Crystal  Symmetry  System  Functional  Remark  Configurational energy relative to the ordered Cm structure containing 44% unlike pairs [meV atom⁻¹]
monoclinic MgZn2O3  Cm  50% unlike-species pairs, Cm ordering  DFT (PBEsol)  -  -0.651
monoclinic In3As2Sb  Cm  50% unlike-species pairs, Cm ordering  MACE-MPA-0 (machine-learned potential)  -  -3.776
Cd2SSe  Cm  Cm order with 56% unlike pairs  revPBE  doubtful: it includes the strain energy of another functional's geometry  -1.525
monoclinic Ga2AlAs3  Cm  50% unlike-species pairs, Cm ordering  r2SCAN meta-GGA  doubtful: it includes the strain energy of another functional's geometry  0.297